Q: What does DFT-PBE give for a (10-10) surface slab of ordered W0.5Mo0.5Ge (approx. thickness 8 Å, P instead of the outermost Ge)?
A: The average DOS within approximately ±0.2 eV of the Fermi level is 0.819 states/eV per atom.

Q: What does PBE0@PBE give for the (010) surface of Na2Te (Pnma) (7.2 Å film)?
A: The calculated minimum direct band gap is 3.033 eV.

Q: What does rSCAN give for a two-dimensional (2D) nanosheet of GeC (P63/mmc) (3L)?
A: The ionization potential is 5.16 eV.

Task: estimate the DFT-r2SCAN result for HfTiGe2Si2 (F222).
Answer: average DOS within approximately ±0.4 eV of the Fermi level 0.326 states/eV per atom